DFT results

LaY<sub>2</sub>Fe<sub>9</sub> in R-3m, No. 166 | PBEsol+DMFT | largest paramagnetic-state d-shell local moment at long times: 1.873 Bohr magnetons | largest equal-time local magnetic moment of any d shell: 2.409 Bohr magnetons | quasi-particle mass in units of the bare band mass: 3.796